Calculated properties

We ran r2SCAN0 on Ca(BrO₃)₂·H₂O in P2₁/c and found that its enthalpy of formation is -0.75 eV per atom.
When MnAl₃ in P6₃/mmc is calculated with r2SCAN+rVV10, the enthalpy of formation is -0.08 eV per atom. Measurements on MnAl3 (phase not stated) find a formation enthalpy of -15.3 kcal/mol (298 K).
We ran hybrid DFT (HSE06) on Hg₂SnSiAs₄ in I4̄ and found that its enthalpy of formation is -0.06 eV per atom.
We ran HSEsol on Zn₃BeTe₄ in P4̄3m and found that its enthalpy of formation is -0.55 eV per atom.
When LiCaAlN₂ in P2₁/c is calculated with r2SCANh, the enthalpy of formation is -1.23 eV per atom.
We ran r2SCAN+U on Ca₆Fe₇V₃O₂₄ in I4̄3d and found that its enthalpy of formation is -2.49 eV per atom.
We ran r2SCAN+rVV10 on Rb₂HgAsI₆ in Fm3̄m and found that its enthalpy of formation is -0.79 eV per atom.
When SbAs₃Se₆ in P1̄ is calculated with r2SCAN+rVV10, the enthalpy of formation is -0.17 eV per atom.
When Y₃Pd₂ in R3̄ is calculated with DFT (r2SCAN), the enthalpy of formation is -0.73 eV per atom.
When BaAg₂Zn₃ in Cmcm is calculated with DFT (r2SCAN), the enthalpy of formation is -0.20 eV per atom.
We ran DFT (r2SCAN) on YReO₄ in Cmcm and found that its enthalpy of formation is -2.60 eV per atom.
When Sr₂Zr₇O₁₆ in R3̄ is calculated with DFT (r2SCAN), the enthalpy of formation is -3.69 eV per atom.